DFT results

Fr2KV3F12 (R-3, #148) was studied in r²SCAN+U shifted to the HSE06 gap, where its refractive index at long wavelengths equals 1.54, its electronic permittivity equals 2.36, its refractive index at 589 nm equals 1.56, its birefringence at long wavelengths equals 0.038, its birefringence at 589 nm equals 0.031 and its Abbe number equals 29. Within r2SCAN meta-GGA, Sr3Ir2Sn4 (C2/m, #12) is found to have a nearest neighbours (Ir–Sn) of 2.62 Å, a nearest neighbours (Sr–Ir) of 3.27 Å and a nearest neighbours (Sr–Sn) of 3.43 Å.